Computed values

At the r2SCAN meta-GGA level, LiBa₂CuAs₂ (P6̄m2) (lattice fixed to that of LiBa₂CuP₂) shows a calculated smallest direct gap of 0.699 eV.

According to r2SCAN meta-GGA, Pd₃Al₇ (Im3̄m) has a formation energy of -0.55 eV/atom.

At the r2SCAN meta-GGA level, MgAu₅Ag₂ (I4/mmm) ((100) biaxial strain, ε = +0.75%) shows a density of states within about 0.2 eV of the Fermi level of 0.272 states/eV per atom, an energy relative to the unstrained cell of 0.431 meV/atom and a mean in-plane stress, positive in tension of 0.711 GPa.

According to TM, TaRhCoZn (F-43m) (+3.6% biaxial strain in the (110) plane) has a density of states within about 0.2 eV of the Fermi level of 0.413 states/eV per atom, a mean Fermi velocity of 2.826 10⁵ m/s, a spin polarisation near the Fermi level of 80.82 % and a largest spin moment on one atom of 0.976 μB.

At the r2SCAN meta-GGA level, Cs₂CuMnI₅Cl (Fmm2) (moments aligned in the same direction) shows a largest spin moment on one atom of 3.942 μB.

According to WC, ScF₃ (Pm3̄m) (-3% axial strain along [110] at fixed cross-section) has a calculated band gap of 6.33 eV.

At the GGA-PBEsol level, Mn₂CoPt₂Ni₃ (Amm2) shows a formation energy of -0.14 eV/atom.

According to GGA-PBEsol, Nb10Ge7 (P-31m) has a volume of 16.4 Å³/atom.

According to GGA-PBEsol, Ba₃In₂P₄ (C2/c) has a mean electron effective mass of 0.37 m_e.

According to DFT-LDA, Os₄IrCoSi₂ (P4̄m2) has an elastic constant C33 of 505.6 GPa, an elastic constant C44 of 144.4 GPa, a Poisson's ratio (Hill average) of 0.350, a longitudinal speed of sound in a polycrystal of 5.410 km/s, a transverse speed of sound in a polycrystal of 2.598 km/s and an elastic Debye temperature of 371.6 K.

According to GGA-PBEsol, Ag₃Ge (Pmmn) has a density of states within about 0.4 eV of the Fermi level of 0.265 states/eV per atom.

As measured, SrRuO3 (Pnma) has a band gap of 0 eV (a metal, no gap). At the WC level, cubic SrRuO₃ shows a calculated band gap of 0.00 eV.

At the PET-OMat-S (machine-learned potential) level, PuPd₃C (Pm3̄m) (remark: without LO-TO splitting) shows a highest zone-center phonon frequency of 317 cm-1.

According to DFT-LDA, wurtzite-stannite Cu₂ZnGeS₄ (Pmn2₁) (remark: doubtful: it includes the strain energy of another functional's geometry) has a formation energy of -0.53 eV/atom.

According to r2SCAN meta-GGA, Cs₂Rb₂KCuAs₂ (R3̄m) (lattice fixed to that of Cs₂Rb₂KCuSb₂) has a calculated band gap of 0.47 eV.

According to HSE06 hybrid DFT, NiC₂N₂SeS (Cm) (moments aligned in the same direction) has a net magnetic moment of 0.29 μB/atom.

According to MACE-MPA-0 (machine-learned potential), ScHfNO₂ (I2₁2₁2₁) has a formation energy of -2.85 eV/atom.

At the rev-vdW-DF2 level, N₂Se₃O₂ (C2/c) shows a density of 3.914 g/cm³, a mean distance to the nearest neighbour of 1.722 Å, a lattice constant a of 18.27 Å, a lattice constant b of 4.482 Å, a lattice constant c of 6.158 Å and a β of the conventional cell of 91.89 °.

At the HSE06 hybrid DFT level, Cu₂PdAuSn₂ (P4/nmm) shows a density of states within about 0.4 eV of the Fermi level of 0.272 states/eV per atom.

At the GGA-PBEsol level, LaLuAl2O6 (P-3m1) shows a formation energy of -3.23 eV/atom.

According to N12, CsCl-type CoSi (Pm3̄m) (+1.6% uniaxial deformation along [001]) has a net magnetic moment of 0.23 μB/atom.

According to GGA-PBEsol, Zr3Au2In (P4/mmm) (+2% uniaxial strain along [001], other dimensions held) has a density of states within about 0.2 eV of the Fermi level of 0.874 states/eV per atom and a uniaxial stress, positive in tension of 3.492 GPa.

According to EAM (force field), TaW₇ (C2/m) (+1.6% axial strain along [100] at fixed cross-section) has an energy relative to the unstrained cell of 5.962 meV/atom and a uniaxial stress, positive in tension of 7.286 GPa.

According to r2SCAN meta-GGA, CoNiW2P4 (P-3m1) (+3% shear strain between [0001] and [1-100]) has a density of states within about 0.2 eV of the Fermi level of 0.309 states/eV per atom, an energy relative to the unstrained cell of 6.095 meV/atom and a shear stress of 4.955 GPa.